Calculated properties

Within r2SCAN, 8H-zinc(II) sulfide in P6₃mc (evaluated at temperature T = 600 K) is found to have an ω at 50% κph accumulation (100 nm grains) of 69 cm^-1 and an ω at 90% κph accumulation (100 nm grains) of 135 cm^-1.

monoclinic WVCa₂O₆ in P2₁/c was studied in r2SCAN+U and HSE06, where its high-frequency dielectric constant ε∞ equals 6.98, its ε0 − ε∞ equals 13.0, its refraction index equals 2.64, its birefringence equals 0.078, its electronic zero-frequency reflectivity R(0) equals 0.203 and its electronic dipole polarizability equals 18.5 Å³ per formula unit.

Free carriers (electrons) in triclinic As₂Te₂S in P1̄ was studied in HSE06 + SOC, where its maximum PF/τ at 300 K equals 14 ×10¹⁰ W/(m K² s), its maximum PF/τ at 600 K equals 36 ×10¹⁰ W/(m K² s) and its maximum PF/τ at 900 K equals 51 ×10¹⁰ W/(m K² s).

orthorhombic calcium difluoride in Pnma was studied in r2SCAN, where its percent a-axis strain at 1% volumetric strain equals 0.31, its percent change in lattice parameter b per 1% change in volume equals 0.42 and its percent change in lattice parameter c per 1% change in volume equals 0.27.